Calculated properties

Task: estimate the r²SCAN ΔSCF on r²SCAN+rVV10 geometries result for a C atom (bonded to 3 H and Si) of intact adsorbed SiMeCl3 on adsorbate-free Rh (111) facet (coverage 1.01 × 10¹⁴ cm⁻²) (remark: its lab check passed, but had no case like this; at best metastable, as a reacted form is lower).
Answer: core-level C 1s binding energy (from the Fermi level, calibrated to one measured line) 284.62 eV

Q: What does DFT (r2SCAN) give for an O atom (bonded to 1 In and 2 Ga; 1.57 Å from the defect) at interstitial H (charge +1; as a hydroxyl; nearest metals Ga at 2.3 Å, Ga at 2.4 Å, Ga at 2.7 Å, Ga at 2.8 Å and In at 2.9 Å) in amorphous In-Ga mixed oxide with a molar In-to-Ga ratio of 1:1 (remark: such values missed their lab check; a learned potential made the glass)?
A: The quadrupole coupling C_Q of ¹⁷O is 3.35 MHz and the field-gradient asymmetry η is 0.34.

Q: What does transition-state theory with Eckart tunneling on r²SCAN-D4//ωB97X-D3(BJ) give for the gas-phase protolysis Pt(CH3)(cod)Cl + HCl → Pt(cod)Cl2 + CH4 (cod: 1,5-cyclooctadiene) (remark: the same calculation in ωB97M-V missed its lab check on rates)?
A: The log10 of the rate constant in cm³ molecule⁻¹ s⁻¹ (100 °C, high-pressure limit) is -23.1, the log10 of the rate constant in cm³ molecule⁻¹ s⁻¹ (200 °C, high-pressure limit) is -21.2, the log10 of the rate constant in cm³ molecule⁻¹ s⁻¹ (300 °C, high-pressure limit) is -19.9 and the log10 of the rate constant in cm³ molecule⁻¹ s⁻¹ (400 °C, high-pressure limit) is -19.0.

Task: estimate the r²SCAN on r²SCAN+rVV10 geometries result for N-for-O substitution at the (010)-plane 180° ferroelectric domain wall in o-phase (Pca2_1) ZrO<sub>2</sub> (3-coordinate O site, defect at (0.25, 0.75, 0.25) of the nonpolar prototype cell, charge state -1, one per 54 Å² of a wall that preserves the tetragonal pattern and polar-layer registry and moves with each O staying in its cation tetrahedron) (remark: not checked against measurements).
Answer: barrier for the same area of wall without the defect 0.056 eV

Task: estimate the ωB97X-D3(BJ) result for gaseous BMe2(SiMe3)⁺ (doublet, cation of: dimethyl(trimethylsilyl)borane).
Answer: zero-point energy 5.098 eV

Task: estimate the harmonic transition-state theory on RPBE//rev-vdW-DF2 result for the reaction NiCp(NO)* → Ni(cyclo[CCHCHCHCH])(NO)* + H* on Si-terminated NiSi2(111) precovered with 7.8 H per nm² (1.15 nm² surface supercell) (remark: the surface itself rearranges; the layer rearranges into a higher form than its reference, and a lower one may exist; may be too fast, as any rise to the separated fragments isn't counted).
Answer: log10 of the reaction probability per collision from the gas (300 °C, if the layer doesn't block it) -26.9

Task: estimate the RPBE result for Ti substituting for Al at the Σ11 (113)[1-10] symmetric tilt grain boundary in L12 Al3Sc (one solute atom per 1.11 nm²) (remark: not checked against measurements).
Answer: segregation energy from a substitutional site in bulk Al3Sc (negative if bound) (most stable site) -0.19 eV

Q: What does DFT (r2SCAN) give for a rhodium interstitial defect (Rh<sub>i</sub>) in titanium aluminum carbide Ti<sub>2</sub>AlC in P6<sub>3</sub>/mmc, no. 194 (remark: not checked against measurements)?
A: The solution energy (against bulk Rh) is -0.27 eV.

Q: What does DFT (r2SCAN) give for a beryllium interstitial defect (Be<sub>i</sub>) in iridium monosilicide in Pnma, no. 62?
A: The Bader charge of Be is 1.63 e, the magnetic moment of Be is 0 μB, the relaxation volume is 6.6 Å³, the shortest Be-Si distance is 2.19 Å and the shortest Be-Ir distance is 2.37 Å.

Q: What does LAK + defect scattering theory give for the oxygen-vacancy pair (O<sub>i</sub>–v<sub>Al</sub>) in Al<sub>6</sub>Re intermetallic in Cmcm, no. 63 (vacancy on the 8g Al site, in a hole beside the vacant site) (remark: not checked against measurements; only the initial slope, as a whole at.% may add far less)?
A: The residual resistivity in the dilute limit (averaged over directions) is 69.4 μΩ cm per at.%.

Q: What does a mean-field microkinetic model on r²SCAN+rVV10//rev-vdW-DF2 (worse than guessing on published processes) give for NiSi growth by thermal ALD from the tetramethylethylenediamine complex Ni(tmeda)Cl<sub>2</sub> followed by SiH<sub>2</sub>I<sub>2</sub> on a NiSi(111) surface terminated by both Ni and Si (doses: 10 Pa for 2 s then 100 Pa for 10 s, with 5 s purges, tmeda: tetramethylethylenediamine) (remark: this model missed its lab check; growth from the precursor alone may be false; the model has no sink for the precursor's carbon, so any that stays limits growth; some by-products' volatility is assumed; the precursor may be bound too weakly, as this method favours another spin; self-limited growth; the amount may depend on the film's assumed reach; the deposit may be partly another silicide or the metal)?
A: The net Ni growth per cycle (400 °C) is 11 atoms/nm² and the net Si growth per cycle (400 °C) is 14 atoms/nm².

Q: What does PBEsol on r²SCAN geometries give for vacancy-mediated germanium diffusion in niobium disilicide in P6<sub>2</sub>22, no. 180 (on the Si sublattice, in a pair with one Si vacancy) (remark: not checked against measurements; activation energies built on it missed their lab check)?
A: The migration barrier (within the (001) plane) is 0.84 eV, the upper bound on the migration barrier (in all three dimensions) is 0.89 eV and the top of the highest hop in which the guest moves (above the lowest guest-vacancy pair) is 0.52 eV.

Task: estimate the DD-PBE0 + transition-state theory with r²SCAN prefactors result for interstitial H in amorphous In-Si oxide (In:Si = 14:1) (152-atom sample no. 3) (remark: a learned potential made the glass; the activation energy is too high, to judge by measurements on In-Ga-Zn oxides).
Answer: activation energy of the defect's diffusivity (charge +1, 100 to 400 °C) 1.28 eV and log10 of the diffusivity's Arrhenius prefactor in cm²/s (charge +1, 100 to 400 °C) -1.2

Q: What does HSE06 ΔSCF give for an O atom (bonded to 3 Hf at 2.05 to 2.11 Å; 4.0 Å from the defect's centre; 3.9 Å into the amorphous HfO2 from the interface) at an O vacancy (charge +2; 5.8 Å into the amorphous HfO2 from the interface) in a stack of amorphous HfO2 on amorphous InGa3Zn2O8 (remark: atoms' shifts narrowly missed their lab check; one small model of the interface)?
A: The core-level O 1s binding-energy shift (relative to the mean line inside the amorphous HfO2 without the defect) is 0.20 eV.

Task: estimate the hybrid DFT (HSE06) result for the hafnium-oxygen pair (Hf<sub>Al</sub>–O<sub>i</sub>) in α-aluminium oxide (charge 0, spin 1/2, about C1 symmetry, nucleus: O with 3 Al at 1.79 to 1.99 Å and 1 Hf at 2.00 Å, 3.77 Å from the atom with the most spin) (remark: this charge is never the stable one).
Answer: net p spin on the atom (in its PAW sphere) 0.027 electrons

Q: What does r²SCAN+rVV10 give for the removal of one surface atom as CF2(g) on diamond(100)-(2×1), with one H on each dimer atom, after replacing 4.0 H per nm² by F (1.01 nm² cell) (remark: not checked against measurements; an upper bound)?
A: The removal energy (at the easiest site found, with any ligands taken from the surface) is 8.82 eV.